Calculated properties

cobalt [P63/mmc], (2-1-10) surface, unreconstructed stepped surface, (10-10) terraces with closely spaced top two planes, PBEsol minimum-energy edge termination with 7-fold coordinated Co as its least coordinated atom by r²SCAN+rVV10 on rescaled PBEsol geometries (remark: not checked against measurements) → workfunction 4.58 eV; vs measured: Co (phase not stated): work function = 5 eV (typical literature value)